Computed values

HSE06+D4 predicts that CaZn3O4 (R3m) (-3.6% uniaxial strain along [11-20], other dimensions held) has a calculated band-gap energy of 2.5 eV.
DFT-PBEsol gives Ti2AlGaO6 (R3) (+3% biaxial strain in the (0001) plane) a lattice strain perpendicular to the (0001) planes of -2.667 %.
PW91 gives BiAlO3 (R3m) (+0.75% uniaxial strain along [11-20]) a calculated direct band gap of 2.950 eV.
DFT-r2SCAN predicts that CuZr (#63) (remark: doubtful) has a Fermi velocity averaged over the Fermi surface of 2.485 10⁵ m/s.